Computed values

1. Dy2CoCrO6 in P21/c: BEEF-vdW volume 11 Å³ per atom
2. RhNbO4 in I4_1md, #109: an optimally tuned hybrid (PBE-based) tuned share of exact exchange at short range 13.7 %, spread of the Wannier function that it's tuned on 1.21 Å²